Relaxed structures from a DFT study of the etch step (*N)2(*NH)Ti(NH2) + HCl(g) → (*N)2(*NH)TiCl + NH3(g) (HCl replacing NH2; Ti in place of the reacting Si atom) on β-Si3N4(0001) with 6.0 NH2 and 6.0 NH per nm²

They can include metastable forms, forms that only their symmetry keeps from distorting, and reference structures, such as a clean host or a free molecule. Many lattices were held, and may come from another functional. Learned potentials proposed many of the starting structures, and made any amorphous part.

A slab (1 Cl, 46 H, 69 N, 44 Si and 1 Ti atoms), relaxed in r2SCAN+rVV10 with the first 60 atoms held:
161
Lattice="13.1581 0 0 -6.5791 11.3953 0 0 0 25" pbc="T T F"
H 10.907 0.976 6
H 6.859 1.361 6
H 1.971 1.461 6
H 4.328 4.775 6
H 0.28 5.159 6
H 8.55 5.26 6
H -2.251 8.573 6
H 6.859 8.958 6
H 1.971 9.058 6
H 4.546 1.866 6.36
H -0.657 2.727 6.36
H 9.269 3.005 6.359
H -2.033 5.664 6.36
H 5.922 6.525 6.36
H 2.689 6.803 6.359
H 4.546 9.463 6.36
H -0.657 10.323 6.36
H -3.89 10.602 6.359
N 8.772 0 7.197
Si 10.487 0.212 7.197
Si 7.731 1.379 7.197
Si 1.52 2.207 7.197
N -0.203 2.392 7.197
N 4.609 2.426 7.197
N 8.752 2.779 7.197
N 2.193 3.798 7.197
Si 3.908 4.011 7.197
Si 1.152 5.177 7.197
Si 8.099 6.006 7.197
N -1.97 6.225 7.197
N 6.376 6.191 7.197
N 2.173 6.577 7.197
N -4.386 7.597 7.197
Si -2.672 7.809 7.197
Si 7.731 8.975 7.197
Si 1.52 9.804 7.197
N -0.203 9.989 7.197
N 4.609 10.023 7.197
N -4.406 10.375 7.197
N 4.386 0 8.649
N 10.985 1.02 8.649
N 1.97 1.372 8.649
N 6.783 1.406 8.649
Si 5.059 1.591 8.649
Si -1.152 2.42 8.649
Si 9.251 3.586 8.649
N -2.193 3.799 8.649
N 4.406 4.818 8.649
N 0.203 5.205 8.649
N 8.549 5.171 8.649
Si -1.52 5.389 8.649
Si 5.427 6.218 8.649
Si 2.672 7.384 8.649
N 4.386 7.597 8.649
N -2.173 8.617 8.649
N 1.97 8.969 8.649
N 6.782 9.003 8.649
Si 5.059 9.188 8.649
Si -1.152 10.017 8.649
Si -3.908 11.183 8.649
N 8.767 0.015 10.132
Si 10.491 0.205 10.104
Si 7.727 1.405 10.118
Si 1.511 2.225 10.077
N -0.212 2.397 10.093
N 4.608 2.407 10.104
N 8.755 2.804 10.099
N 2.201 3.81 10.137
Si 3.922 4 10.108
Si 1.163 5.198 10.106
Si 8.084 6.002 10.102
N -1.955 6.213 10.091
N 6.356 6.188 10.097
N 2.184 6.6 10.103
N 8.767 7.588 10.123
Si -2.669 7.796 10.106
Si 7.733 8.968 10.1
Si 1.513 9.814 10.101
N -0.211 9.98 10.093
N 4.614 10.011 10.095
N -4.379 10.342 10.073
N 1.994 1.325 11.44
Si -1.497 5.379 11.544
Si -3.879 11.159 11.501
N 11.003 1 11.558
N 6.778 1.454 11.583
Si 5.053 1.558 11.558
Si -1.15 2.4 11.557
Si 9.257 3.62 11.555
N -2.175 3.792 11.635
N 4.426 4.785 11.579
N 0.227 5.216 11.565
N 8.544 5.195 11.559
Si 5.421 6.211 11.564
Si 2.668 7.424 11.561
N -2.178 8.592 11.566
N 1.959 8.996 11.561
N 6.806 9.057 11.568
Si 5.079 9.199 11.565
Si -1.151 9.976 11.553
N -2.178 11.36 11.603
N 4.392 7.605 11.653
N 4.338 2.341 12.938
N -0.11 2.385 12.941
N 8.765 2.763 12.934
N -2.021 6.227 12.915
N 6.442 6.251 12.933
N -0.162 10.018 12.937
N 4.557 10.063 12.947
Si 10.46 0.241 13.023
Si 3.91 4.019 13.049
Si 1.133 5.201 13.043
Si 8.142 6.058 13.017
N 2.166 6.563 12.951
Si 7.738 9.023 13.037
Si 1.529 9.832 13.027
N -4.43 10.453 12.976
Si 7.732 1.413 13.056
Ti 1.726 2.043 13.143
Si -2.654 7.801 13.055
N 8.757 0.024 13.153
N -4.374 7.664 13.156
N 2.207 3.869 13.266
H 9.509 2.733 13.63
H -0.413 3.101 13.616
H -2.416 5.6 13.615
H 2.912 6.536 13.645
H 6.103 6.934 13.612
H 4.125 9.432 13.626
H -0.65 10.393 13.749
H -3.701 10.498 13.694
H 4.642 1.885 13.801
N 10.886 1.148 14.422
N 4.488 4.825 14.446
N 0.12 5.109 14.439
N 8.706 5.256 14.428
N 6.751 8.951 14.443
N 6.916 1.612 14.537
H 5.457 5.111 14.483
N 2.082 9.024 14.45
H 11.845 1.382 14.62
H 8.433 4.307 14.633
H -0.588 5.822 14.559
H 1.759 8.079 14.604
N -2.091 8.376 14.555
H -1.083 8.446 14.631
H 6.008 9.621 14.578
H 6.523 2.527 14.719
H 6.335 0.909 14.985
H -2.479 9.191 15.023
H 1.033 0.349 15.054
N 1.628 1.175 15.115
H 10.337 0.983 15.255
H 4.143 4.495 15.337
H 0.628 4.955 15.301
H 8.826 5.822 15.256
H 7.198 8.67 15.305
H 1.978 9.583 15.29
H 2.566 0.827 15.437
Cl 4.371 0.007 15.653
H 1.249 1.786 15.834

A slab (1 Cl, 46 H, 69 N, 44 Si and 1 Ti atoms), relaxed in r2SCAN+rVV10 with the first 60 atoms held:
161
Lattice="13.1581 0 0 -6.5791 11.3953 0 0 0 25" pbc="T T F"
H 10.907 0.976 6
H 6.859 1.361 6
H 1.971 1.461 6
H 4.328 4.775 6
H 0.28 5.159 6
H 8.55 5.26 6
H -2.251 8.573 6
H 6.859 8.958 6
H 1.971 9.058 6
H 4.546 1.866 6.36
H -0.657 2.727 6.36
H 9.269 3.005 6.359
H -2.033 5.664 6.36
H 5.922 6.525 6.36
H 2.689 6.803 6.359
H 4.546 9.463 6.36
H -0.657 10.323 6.36
H -3.89 10.602 6.359
N 8.772 0 7.197
Si 10.487 0.212 7.197
Si 7.731 1.379 7.197
Si 1.52 2.207 7.197
N -0.203 2.392 7.197
N 4.609 2.426 7.197
N 8.752 2.779 7.197
N 2.193 3.798 7.197
Si 3.908 4.011 7.197
Si 1.152 5.177 7.197
Si 8.099 6.006 7.197
N -1.97 6.225 7.197
N 6.376 6.191 7.197
N 2.173 6.577 7.197
N -4.386 7.597 7.197
Si -2.672 7.809 7.197
Si 7.731 8.975 7.197
Si 1.52 9.804 7.197
N -0.203 9.989 7.197
N 4.609 10.023 7.197
N -4.406 10.375 7.197
N 4.386 0 8.649
N 10.985 1.02 8.649
N 1.97 1.372 8.649
N 6.783 1.406 8.649
Si 5.059 1.591 8.649
Si -1.152 2.42 8.649
Si 9.251 3.586 8.649
N -2.193 3.799 8.649
N 4.406 4.818 8.649
N 0.203 5.205 8.649
N 8.549 5.171 8.649
Si -1.52 5.389 8.649
Si 5.427 6.218 8.649
Si 2.672 7.384 8.649
N 4.386 7.597 8.649
N -2.173 8.617 8.649
N 1.97 8.969 8.649
N 6.782 9.003 8.649
Si 5.059 9.188 8.649
Si -1.152 10.017 8.649
Si -3.908 11.183 8.649
N 8.768 0.014 10.133
Si 10.491 0.204 10.104
Si 7.727 1.405 10.118
Si 1.511 2.225 10.077
N -0.212 2.397 10.092
N 4.608 2.408 10.104
N 8.756 2.803 10.099
N 2.201 3.81 10.138
Si 3.922 4 10.108
Si 1.163 5.198 10.106
Si 8.084 6.002 10.102
N -1.955 6.214 10.091
N 6.356 6.188 10.097
N 2.184 6.6 10.103
N 8.767 7.588 10.123
Si -2.67 7.797 10.107
Si 7.733 8.968 10.1
Si 1.513 9.814 10.101
N -0.211 9.98 10.093
N 4.615 10.011 10.095
N -4.379 10.342 10.074
N 1.993 1.324 11.441
Si -1.497 5.379 11.544
Si -3.879 11.158 11.502
N 11.004 1 11.558
N 6.778 1.453 11.583
Si 5.053 1.558 11.558
Si -1.15 2.401 11.556
Si 9.257 3.62 11.553
N -2.175 3.792 11.634
N 4.426 4.785 11.58
N 0.227 5.216 11.566
N 8.544 5.195 11.558
Si 5.421 6.211 11.564
Si 2.668 7.424 11.561
N -2.179 8.592 11.566
N 1.958 8.996 11.561
N 6.806 9.055 11.568
Si 5.079 9.199 11.565
Si -1.152 9.977 11.553
N -2.179 11.36 11.603
N 4.392 7.605 11.652
N 4.34 2.342 12.937
N -0.11 2.391 12.941
N 8.767 2.762 12.931
N -2.022 6.227 12.914
N 6.442 6.251 12.932
N -0.161 10.02 12.937
N 4.555 10.062 12.946
Si 10.461 0.24 13.023
Si 3.91 4.019 13.049
Si 1.134 5.201 13.043
Si 8.142 6.056 13.017
N 2.168 6.563 12.951
Si 7.737 9.02 13.037
Si 1.528 9.832 13.027
N -4.43 10.449 12.976
Si 7.733 1.412 13.056
Ti 1.724 2.044 13.144
Si -2.654 7.8 13.055
N 8.758 0.023 13.155
N -4.374 7.661 13.158
N 2.207 3.869 13.267
H 9.51 2.731 13.628
H -0.413 3.11 13.612
H -2.417 5.598 13.614
H 2.915 6.533 13.644
H 6.103 6.934 13.611
H 4.124 9.431 13.625
H -0.65 10.396 13.748
H -3.703 10.496 13.696
H 4.637 1.88 13.8
N 10.889 1.149 14.42
N 4.488 4.825 14.445
N 0.119 5.11 14.438
N 8.706 5.248 14.425
N 6.747 8.946 14.441
N 6.918 1.613 14.537
H 5.458 5.11 14.482
N 2.079 9.022 14.45
H 11.846 1.397 14.608
H 8.428 4.298 14.622
H -0.588 5.824 14.559
H 1.756 8.075 14.597
N -2.09 8.377 14.555
H -1.082 8.444 14.63
H 6.006 9.618 14.575
H 6.51 2.524 14.709
H 6.344 0.907 14.989
H -2.476 9.194 15.021
H 1.02 0.352 15.058
N 1.62 1.174 15.116
H 10.344 0.99 15.256
H 4.143 4.496 15.337
H 0.624 4.952 15.301
H 8.825 5.807 15.258
H 7.19 8.659 15.302
H 1.973 9.575 15.292
H 2.556 0.824 15.439
Cl 4.368 0.015 15.649
H 1.244 1.788 15.834

A slab (1 Cl, 46 H, 69 N, 44 Si and 1 Ti atoms), relaxed in r2SCAN+rVV10 with the first 60 atoms held:
161
Lattice="13.1581 0 0 -6.5791 11.3953 0 0 0 25" pbc="T T F"
H 10.907 0.976 6
H 6.859 1.361 6
H 1.971 1.461 6
H 4.328 4.775 6
H 0.28 5.159 6
H 8.55 5.26 6
H -2.251 8.573 6
H 6.859 8.958 6
H 1.971 9.058 6
H 4.546 1.866 6.36
H -0.657 2.727 6.36
H 9.269 3.005 6.359
H -2.033 5.664 6.36
H 5.922 6.525 6.36
H 2.689 6.803 6.359
H 4.546 9.463 6.36
H -0.657 10.323 6.36
H -3.89 10.602 6.359
N 8.772 0 7.197
Si 10.487 0.212 7.197
Si 7.731 1.379 7.197
Si 1.52 2.207 7.197
N -0.203 2.392 7.197
N 4.609 2.426 7.197
N 8.752 2.779 7.197
N 2.193 3.798 7.197
Si 3.908 4.011 7.197
Si 1.152 5.177 7.197
Si 8.099 6.006 7.197
N -1.97 6.225 7.197
N 6.376 6.191 7.197
N 2.173 6.577 7.197
N -4.386 7.597 7.197
Si -2.672 7.809 7.197
Si 7.731 8.975 7.197
Si 1.52 9.804 7.197
N -0.203 9.989 7.197
N 4.609 10.023 7.197
N -4.406 10.375 7.197
N 4.386 0 8.649
N 10.985 1.02 8.649
N 1.97 1.372 8.649
N 6.783 1.406 8.649
Si 5.059 1.591 8.649
Si -1.152 2.42 8.649
Si 9.251 3.586 8.649
N -2.193 3.799 8.649
N 4.406 4.818 8.649
N 0.203 5.205 8.649
N 8.549 5.171 8.649
Si -1.52 5.389 8.649
Si 5.427 6.218 8.649
Si 2.672 7.384 8.649
N 4.386 7.597 8.649
N -2.173 8.617 8.649
N 1.97 8.969 8.649
N 6.782 9.003 8.649
Si 5.059 9.188 8.649
Si -1.152 10.017 8.649
Si -3.908 11.183 8.649
N 8.768 0.014 10.133
Si 10.491 0.204 10.104
Si 7.727 1.405 10.118
Si 1.511 2.225 10.077
N -0.212 2.397 10.093
N 4.608 2.408 10.104
N 8.755 2.804 10.099
N 2.201 3.81 10.138
Si 3.922 4 10.108
Si 1.163 5.198 10.106
Si 8.084 6.002 10.102
N -1.954 6.214 10.09
N 6.356 6.187 10.097
N 2.184 6.6 10.103
N 8.768 7.588 10.124
Si -2.669 7.796 10.106
Si 7.733 8.969 10.1
Si 1.512 9.814 10.101
N -0.211 9.98 10.093
N 4.614 10.011 10.095
N -4.378 10.342 10.074
N 1.993 1.325 11.44
Si -1.497 5.38 11.544
Si -3.879 11.159 11.501
N 11.003 1 11.558
N 6.779 1.453 11.583
Si 5.054 1.559 11.559
Si -1.151 2.401 11.556
Si 9.256 3.62 11.555
N -2.176 3.793 11.635
N 4.426 4.785 11.58
N 0.227 5.216 11.566
N 8.543 5.195 11.559
Si 5.421 6.211 11.565
Si 2.669 7.424 11.561
N -2.177 8.592 11.566
N 1.959 8.996 11.56
N 6.807 9.056 11.568
Si 5.079 9.199 11.565
Si -1.152 9.977 11.553
N -2.178 11.361 11.604
N 4.392 7.605 11.652
N 4.339 2.342 12.937
N -0.112 2.39 12.941
N 8.765 2.762 12.933
N -2.022 6.228 12.914
N 6.441 6.252 12.934
N -0.161 10.019 12.938
N 4.555 10.062 12.946
Si 10.46 0.241 13.023
Si 3.909 4.019 13.049
Si 1.134 5.202 13.043
Si 8.141 6.058 13.018
N 2.168 6.563 12.95
Si 7.739 9.023 13.037
Si 1.529 9.831 13.025
N -4.428 10.45 12.975
Si 7.732 1.412 13.056
Ti 1.723 2.043 13.144
Si -2.654 7.802 13.055
N 8.757 0.023 13.154
N -4.374 7.663 13.158
N 2.207 3.869 13.265
H 9.508 2.732 13.63
H -0.414 3.11 13.612
H -2.412 5.601 13.617
H 2.915 6.534 13.643
H 6.104 6.937 13.612
H 4.122 9.432 13.624
H -0.647 10.408 13.745
H -3.699 10.498 13.694
H 4.634 1.881 13.801
N 10.887 1.148 14.421
N 4.485 4.826 14.446
N 0.122 5.112 14.439
N 8.707 5.25 14.425
N 2.084 9.023 14.448
N 6.751 8.955 14.444
N 6.915 1.611 14.538
H 5.454 5.114 14.482
H 11.844 1.397 14.612
H 8.428 4.301 14.624
H -0.583 5.826 14.566
H 1.757 8.079 14.602
N -2.094 8.384 14.554
H -1.088 8.483 14.624
H 6.005 9.623 14.572
H 6.521 2.526 14.716
H 6.331 0.909 14.984
H -2.501 9.188 15.022
H 1.012 0.351 15.051
N 1.609 1.175 15.114
H 10.34 0.991 15.255
H 4.144 4.492 15.337
H 0.63 4.949 15.3
H 8.821 5.811 15.258
H 7.201 8.685 15.308
H 1.981 9.583 15.287
H 2.545 0.824 15.438
Cl 4.355 0.013 15.644
H 1.23 1.785 15.834
